Fm-3m Au(111) on P21/c La2SiO5(100); r²SCAN+rVV10 with HSE06 band edges (remark: this method failed a lab check: a barrier's change between two metals on one substrate); n-type barrier height 3.70 eV; p-type barrier height 2.54 eV
Pt(100)/K2MgH4(001) junction; r²SCAN+rVV10 (remark: this method failed a lab check: work of separation); work of separation W_sep 1.42 J m⁻²
AgScSe2(0001)/BaZnO2(10-10) junction; r²SCAN+rVV10; work of separation W_sep 1.28 J m⁻²; shortest film–substrate distance 2.23 Å; interface dipole (ID) -0.283 eV
Pt(100) on a BaCO3(101) substrate; r²SCAN+rVV10 with HSE06 band edges (remark: this method failed a lab check: a barrier's change between two metals on one substrate); n-type barrier height 3.64 eV; p-type barrier height 2.63 eV
SrMg2Sb2(10-11)/trigonal GeO2(10-10) junction; r²SCAN+rVV10; shortest film–substrate distance 1.89 Å; interface dipole (ID) -1.52 eV
Fe(110) in contact with La-ended La2SiO5(010); r²SCAN+rVV10 (remark: this method failed a lab check: a work of adhesion's change between two substrates); work of separation W_sep 1.28 J m⁻²; work of adhesion (capped at twice the metal surface energy) 1.28 J m⁻²; Young contact angle θ_Y 123 °
Ba3SnO(110)/MoP(10-11) junction; r²SCAN+rVV10; work of separation W_sep 1.28 J m⁻²; shortest film–substrate distance 3.04 Å; work function of Ba3SnO minus that of MoP -2.54 eV
P63mc AlN(0001)B on R-3m Ca2Pt3O8(0001), fit 2; r²SCAN+rVV10; work of separation W_sep 2.70 J m⁻²; shortest film–substrate distance 2.01 Å; interface dipole (ID) 2.82 eV
Al4CaSr [Imm2]; DFT (PBEsol); ΔH_f -0.3 eV per atom
C2/m SrBi2O4(100) on I41/amd TiO2(101); r²SCAN+rVV10 with HSE06 band edges; barrier height for holes going from SrBi2O4 to TiO2 0.913 eV; barrier height for electrons going from TiO2 to SrBi2O4 0.854 eV
Fm-3m Al(110) on P21/m PbTi3O7(100), fit 3; r²SCAN+rVV10 with HSE06 band edges (remark: this method failed a lab check: a barrier's change between two metals on one substrate); n-type barrier height 0.532 eV; p-type barrier height 2.75 eV
Fdd2 Sr3As4(010) on Fdd2 Ba3P4(010); r²SCAN+rVV10; work of separation W_sep 1.33 J m⁻²; shortest film–substrate distance 3.14 Å; interface dipole (ID) 0.493 eV
Mg(0001)/La2Si2O7(011) junction; r²SCAN+rVV10 (remark: this method failed a lab check: work of separation); work of separation W_sep 0.665 J m⁻²
Cd5SeS4 [R3m]; r2SCAN meta-GGA; bulk modulus B_0 58 GPa
Ta2AlC(0001)/Ta3AlC2(0001) junction, coincidence cell 2; r²SCAN+rVV10; work of separation W_sep 5.71 J m⁻²; shortest film–substrate distance 2.72 Å; work function of Ta2AlC minus that of Ta3AlC2 0.0465 eV
Ir(111) in contact with MgCO3(10−14); r²SCAN+rVV10 with HSE06 band edges; n-type barrier height 3.44 eV
Au(110)/CaZn2As2(0001) junction; r²SCAN+rVV10; shortest film–substrate distance 2.51 Å; interface dipole (ID) 0.972 eV
MgCl2(0001)/CsHgF3(100) junction; r²SCAN+rVV10; work of separation W_sep 0.265 J m⁻²; shortest film–substrate distance 2.91 Å; interface dipole (ID) -0.476 eV
IrGe(101)/InSe(0001) [P63/mmc] junction; r²SCAN+rVV10; shortest film–substrate distance 2.56 Å; interface dipole (ID) 0.495 eV
NdOCl(001) deposited on CaIn2P2(0001); r²SCAN+rVV10 with HSE06 band edges (remark: 4f levels left out); barrier height for holes going from NdOCl to CaIn2P2 -3.79 eV; barrier height for electrons going from CaIn2P2 to NdOCl 1.01 eV
F6GaNb [R-3]; r2SCAN meta-GGA; magnetic moment 0.0 μB per atom
Co2MnSi(110)/PdCoO2(01-12) junction; r²SCAN+rVV10; work of separation W_sep 2.66 J m⁻²; shortest film–substrate distance 1.80 Å; work function of Co2MnSi minus that of PdCoO2 -0.318 eV
Co3Ge2Mn [P-3m1]; r2SCAN meta-GGA; D_calc 8.91 g/cm^3; formation energy with respect to competing phases 30 meV per atom; E_coh 4.38 eV per atom; total DOS at the Fermi energy 0.28 per eV per atom
NbGe2(10-10)/MgF2(110) junction; r²SCAN+rVV10; shortest film–substrate distance 2.11 Å; interface dipole (ID) -0.0148 eV
La3Co on a-ZrO2; r2SCAN meta-GGA (remark: a learned potential made the glass; this method failed a lab check: effective work function on HfO₂); effective work function 3.52 eV
Li2P3Pd5 [C2/c]; r2SCAN meta-GGA; ΔH_f -0.6 eV per atom
Mo(111)/Nd2O2S(0001) junction; r²SCAN+rVV10 (remark: this method failed a lab check: work of separation); work of separation W_sep 1.78 J m⁻²
KN3(112) deposited on GaAs(100); r²SCAN+rVV10 with HSE06 band edges; barrier height for holes going from KN3 to GaAs -2.65 eV; barrier height for electrons going from GaAs to KN3 1.57 eV
CaMg2N2(0001)/Si(111) junction; r²SCAN+rVV10; shortest film–substrate distance 1.73 Å
YZn(111)/Cr2AlC(0001) junction, coincidence cell 2; r²SCAN+rVV10; work of separation W_sep 3.38 J m⁻²; shortest film–substrate distance 2.48 Å; work function of YZn minus that of Cr2AlC -1.00 eV
R-3m Bi(0001) on Pnma GeSe(100); r²SCAN+rVV10 with HSE06 band edges (remark: this method failed a lab check: a barrier's change between two metals on one substrate); n-type barrier height 0.685 eV; p-type barrier height 0.647 eV
Fm-3m PbS(100) on I-43m Ca4Al6O13(100); r²SCAN+rVV10 with HSE06 band edges; barrier height for holes going from PbS to Ca4Al6O13 2.66 eV; barrier height for electrons going from Ca4Al6O13 to PbS -2.49 eV